Calculated properties

- orthorhombic LaNiSn₂ in Cmcm, DFT-r2SCAN optimised structure, a_0 < c_0 < b_0: HSE06 average carrier speed at the Fermi level 7.32 ×10⁵ m/s
- monoclinic InAl₇N₈ in Cm, As_N center, ordered alloy, Wyckoff position 2a, coordinated by 4 Al at an average distance of 1.94 Å: r²SCAN (remark: this charge state isn't settled) minimum As–Al interatomic distance in charge state +2 2.34 Å, displacement of As from the lattice site in charge state +2 0.13 Å
- gas-phase electron-impact dissociative ionization Re(NH₂) + e⁻ → NH₂⁺ + Re + 2e⁻: PBE0-D3(BJ)//ωB97X-D3(BJ) (remark: not checked against measurements) 0 K thermochemical threshold energy 13.84 eV
- orthorhombic Pca2₁ Hf₀.₅Zr₀.₅O₂, (101) epitaxial film, +3% biaxial strain, alloy modeled by one Hf₁₆Zr₁₆O₆₄ SQS: r2SCAN+rVV10 cell volume per cation 34.67 Å^3, ⟨δ_polar⟩ of the anions from fluorite sites 0.244 Å, (σ_xx + σ_yy)/2 with z along the plane normal, tensile positive 9.3 GPa
- CsCl-type LiPd, r2SCAN-optimized geometry: LAK + Boltzmann transport with a constant mean free path (remark: the same calculation in r2SCAN missed its lab check) n_H(295 K) from the magnitude of the mean Hall coefficient 3.99 ×10²² cm⁻³, Hall mobility μ_H at 295 K per nanometer of mean free path 1.45 cm²/(V s)
- gaseous SeI4, name: selenium tetraiodide: CCSD(T)//ωB97X-D3(BJ) (remark: not checked against measurements) vertical IP 8.24 eV, adiabatic ionization energy (rearranged cation) 7.57 eV, AEA (anion rearranges) 3.82 eV
- hydroxylated β-Ga2O3(010), with 5.8 terminal OH and 5.8 bridging OH per nm², reaction O-H* + TiCl4 → O-TiCl3* + HCl (first ligand exchange), 1.37 nm² cell: r2SCAN+rVV10 (remark: this method missed its lab check on barriers; other bonds change too) barrier height with respect to an intermediate 0.67 eV, transition state energy with respect to the isolated reactants -1.36 eV, reverse barrier from an intermediate 0.74 eV, overall kinetic barrier for reaction and desorption (largest cumulative climb between any state and a later one) 1.16 eV
- reaction Ta(NH₂)₅(g) + e⁻ → Ta(NH₂)₄⁺(g) + NH₂(g) + 2e⁻: PBE0-D3(BJ)//ωB97X-D3(BJ) (remark: not checked against measurements) 0 K thermochemical threshold energy 8.40 eV
- surface reaction Al(CH₃)Cl₂_ads → Al(CH₃)Cl_ads + Cl_ads on RhAl(110), Al/Rh termination: rev-vdW-DF2 (remark: this method puts whole depositions too far uphill) ΔE_r (each adsorbed species calculated separately) -0.07 eV
- gas-phase reaction Si(CH2SiMe3)(OMe)3 → Si(OMe)3 + CH2SiMe3: r2SCAN-D4//PBE0-D3(BJ) bond dissociation enthalpy, ΔH_298 378.8 kJ mol⁻¹
- dissociation of adsorbed cyclo[C(C(C)(CH₃))CHCHC(CO)CHCH] into cyclo[C(C(C)(CH₃))CHCHC(C)CHCH]* and O* on Ru(101̄1): rev-vdW-DF2 (remark: this method missed its lab check) activation energy from the adsorbed reactant 1.04 eV
- low quartz (silicon(IV) oxide), N_O–C_Si pair, charge 0, spin 1/2, about C1 symmetry, nucleus: O with 2 Si at 1.61 Å, 2.74 Å from the atom with the most spin: PBEsol on HSE06 geometries ¹⁷O Fermi contact term -1.53 MHz, oxygen-17 anisotropic hyperfine constant b, defined by A∥ = a + 2b -6.61 MHz, quadrupolar coupling constant χ of oxygen-17 -5.10 MHz, net spin within the atom's Voronoi cell 0.038 electrons
- wurtzite AlN in P63mc, C on N's site, charge +2, spin 1/2, about Cs symmetry, nucleus: Al with 3 N at 1.81 Å and 1 C at 2.00 Å, 2.0 Å from the atom with the most spin: PBEsol on HSE06 geometries (remark: this charge is never the stable one; the ground state is unsure) aluminum-27 nuclear quadrupole coupling eQV_zz/h 17.3 MHz, net spin within the atom's Voronoi cell 0.000 electrons
- monoclinic AgMo₆Te₆ in C2/m, r2SCAN-relaxed structure, b < c < a: PBEsol (remark: without dispersion, so weakly bound layers or chains may lie too far apart) ρ_0λ from the directionally averaged conductivity in the constant-mean-free-path approximation 71.5 ×10⁻¹⁶ Ω m²
- Si substituting for Mo at the coincidence interface of tetragonal MoSi₂(110) with Ta-terminated WC-type TaN(0001), 0.71 nm² per antisite atom, 4:9 surface unit cells, rotation angle 0.1°, misfit strains of 2.8% and 2.5% taken up by TaN: RPBE (remark: the same calculation in r2SCAN missed its lab check; an idealized interface, with no sites tried inside the TaN; the conductor would break within itself first) Rice–Wang ΔW_sep per antisite atom, antisite on the TaN fracture surface (negative = embrittling) -0.99 eV
- amorphous indium-zinc oxide (1:3 In:Zn), Zn atom (with a share of the trapped electrons; neighbours O at 1.93 and 2.04 Å; nearest metal Zn at 2.48 Å; 2.03 Å from the defect) at an O vacancy holding one H (charge -1; as H on metal; the missing O was bonded to 1 In and 3 Zn; nearest metals Zn at 1.9 Å, Zn at 2.0 Å, Zn at 2.1 Å, In at 2.1 Å and Zn at 3.0 Å): HSE06 ΔSCF on r2SCAN geometries (remark: not checked against measurements; a learned potential made the glass; it may ionize in a larger cell; metals trap two of the electrons, and in HSE06 such forms are almost never as stable as charge +1; without the cell's charged background, about 0.2 eV higher per unit of positive charge) E_B(Zn 2p) − ⟨E_B(Zn 2p, defect-free film)⟩ 0.41 eV
- scission of SiCl₃CH₂CHCH₂* into SiCl₂CH₂CHCH₂* and Cl* on Si-terminated MnP-type RhSi(011) (cell axes ordered b < a < c): harmonic transition-state theory on r2SCAN+rVV10//rev-vdW-DF2 (remark: the same calculation in rev-vdW-DF2 missed its lab check on barriers) log10 k_fwd (s⁻¹) at 200 °C 1.8, log10 k_fwd (s⁻¹) at 300 °C 3.8, log10 k_fwd (s⁻¹) at 400 °C 5.1, base-10 logarithm of the per-site reverse rate constant in s⁻¹ at 300 °C and unit coverages -8.6, reactive sticking coefficient at 300 °C (log10) -4.9
- amorphous HfO2 between TiN(001) electrodes, O atom (bonded to 1 Al at 1.86 Å and 2 Hf at 2.02 to 2.14 Å; bonded to the added Al; 2.1 Å into the amorphous HfO2 from the electrode's outer plane) at Al on Ti's site (0.3 Å outside the electrode's outer plane) in a stack: PBEsol ΔSCF on r2SCAN geometries (remark: atoms' shifts narrowly missed their lab check; one small model of the interface; the stack has a lower, rebuilt form; the oxide's binding energies are probably too high) O 1s core-level binding energy referenced to E_F and calibrated against one experimental peak 531.09 eV
- cubic common salt in Fm3̄m, (111) surface, slab model cut with steps, 16.2 Å thick, lateral cell dimensions 7.92 by 7.92 Å, included angle 60°: r²SCAN (remark: may depend on the slab's thickness; may be a surface state) depth of the highest filled level below the vacuum level (the lower of its 2 distinct values) 6.05 eV, depth of the highest filled level below the vacuum level (the higher of its 2 distinct values) 7.35 eV
- SiH₃SiH₂* decomposition to SiH₃* + SiH₂* on an Si-terminated IrSi(011) slab with axes labelled so that b < a < c: harmonic transition-state theory on RPBE//rev-vdW-DF2 (remark: further bonds break past the saddle) base-10 logarithm of the per-site reverse rate constant in s⁻¹ at 300 °C and unit coverages 1.4
- vacuum-separated ZrO₂ (110) slab containing 2 cation planes and constructed from the tetragonal structure (space group P42/nmc), orientation given for a 3.6 × 3.6 × 5.2 Å bulk cell, top and bottom each with 2 × (O exchanged for 2 F) per 26 Å²: one-shot HSE06 on r2SCAN+rVV10 orbitals and geometries (remark: not checked against measurements) total energy of the corresponding bulk phase relative to the bulk m-phase (P21/c) 96.6 meV per cation
- amorphous InGaZnO4, O atom (bonded to 2 In, 1 Ga and 1 Zn; 3.26 Å from the defect) at an O vacancy (charge +2; the missing O was bonded to 2 In and 1 Zn; nearest metals In at 1.9 Å, In at 2.3 Å, Zn at 2.4 Å, Ga at 3.4 Å and Ga at 3.5 Å): LAK on r2SCAN geometries (remark: such values missed their lab check; a learned potential made the glass; includes a lasting rearrangement of the glass) ¹⁷O NMR quadrupolar coupling parameter C_Q 3.49 MHz
- reaction [Ga(H₂O)₆]³⁺ + C₂H₄N₄ ⇌ [Ga(C₂H₄N₄)(H₂O)₅]³⁺ + H₂O in aqueous solution, ligand, in any protonation state: 3-amino-1,2,4-triazole: ωB97M-V/SMD//B3LYP-D4 with 12 explicit outer waters (remark: this method missed its lab check; the method's mean absolute error on like measurements is 1.8 log units) log10 of the complex formation constant at 25 °C 4.7, standard Gibbs free energy of reaction at 25 °C -27.0 kJ mol⁻¹
- scandium-doped HfO₂ in the polar Pca2_1 phase, Sc on 6.25% of cation sites with compensating V_O on 1.56% of O sites, coherently strained (111) film, +3% biaxial, disorder represented by one Hf₃₀Sc₂O₆₃ quasirandom cell, single ferroelectric domain, 1-axis long, 3-axis parallel to the fluorite-referenced polarization: PBEsol (remark: not checked against measurements; functionals disagree widely) clamped-film piezoelectric coefficient d33,f along the film normal 2.09 pm/V
- amorphous HfO₂ film surface with an areal OH density of 6.7/nm², reaction O-[C5H13O2Si]* + Hf(OtBu)4 → O-Hf(OtBu)3* + [C5H13O2Si]OtBu* (Hf(OtBu)4 = tetrakis(tert-butoxo)hafnium) at a full inhibitor layer of trimethoxy(propyl)silane (bound by Si(nPr)(OMe)3 + H* → SiC5H13O2* + CH4O; 2.5 per nm²), less one molecule per cell,, 1.19 nm² supercell, gas pressure 10 Pa: transition-state theory on r2SCAN+rVV10 (remark: not checked against measurements; an unconfirmed saddle; crowded by its periodic images; one patch of a glass that a learned potential made; with estimated vibrations) log10 A (s⁻¹), reaction from the adsorbed state, 250 °C 8.8, log10(k/s⁻¹) from the adsorbed state at 250 °C -7.5
- wurtzite-type ZnO containing Sc at 4.17% of cation sites and charge-balancing cation vacancies at 2.08% of cation sites, zero stress, single Zn₄₅Sc₂O₄₈ SQS, lowest-energy unconstrained switching path found, 48 f.u. reversed: PBEsol (remark: not checked against measurements) energy barrier for polarization reversal 46.3 meV per formula unit
- a shorted capacitor of wurtzite Al0.67Sc0.33N (0001) between Pt(111) electrodes, 8 cation planes thick, ordered alloy with zigzag chains of the rarer cation, fcc Pt strained to fit the film, abrupt single-domain model: r2SCAN+rVV10 (remark: not checked against measurements) ratio of the out-of-plane polarization in the middle of the film to that of the bulk 102 %
- gas-phase ion-pair formation e⁻ + BHMe2 → BMe2⁺ + H⁻ + e⁻: PBE0-D3(BJ)//ωB97X-D3(BJ) (remark: not checked against measurements) 0 K thermochemical threshold energy 9.72 eV
- single Mo adatom on Pt(1 ML, pseudomorphic)/W(110): transition-state theory on RPBE with r2SCAN+rVV10's prefactor (remark: not checked against measurements; functionals disagree on its spin; the added element's arrangement is assumed; the prefactor is assumed, and may be tenfold off) Γ_ex per path for adatom exchange with a surface atom at 25 °C 0.25 s⁻¹, Γ_ex per path for adatom exchange with a surface atom at 100 °C 120 s⁻¹, Γ_ex per path for adatom exchange with a surface atom at 250 °C 130000 s⁻¹, Γ_ex per path for adatom exchange with a surface atom at 400 °C 6.4e+06 s⁻¹
- Ta(NtBu)(NEt2)3 adsorbed on bare α-Al2O3(0001), adsorbed without dissociation, 0.73/nm²: r2SCAN+rVV10 (remark: not checked against measurements; partly dissociated, with a bond stretched by over 18%) electronic adsorption energy ΔE_ads, exothermic negative -3.99 eV
- direct conversion of solid Rh₄F₂₀ into Rh₄F₂₀ vapor, P21/c phase, molecular solid, 2 formula units in each primitive cell: rev-vdW-DF2 (remark: this method missed its lab check on differences between like compounds; a free molecule has an imaginary mode; a free molecule's electronic state is unsure) vibrational zero-point energy of the vapour relative to the solid -3.0 kJ mol⁻¹
- reaction Al3Sc(s) + Al(CH3)3(g) → Al4C3(s) + ScH2(s) + 7/2 H2(g): RPBE//rev-vdW-DF2 (remark: this method missed its lab check, putting depositions too far uphill) E_elec(products) − E_elec(reactants) 1.20 eV, free energy change of the reaction at 200 °C, 1 bar of each gas -0.26 eV, free energy change of the reaction at 300 °C, 1 bar of each gas -0.40 eV, free energy change of the reaction at 400 °C, 1 bar of each gas -0.55 eV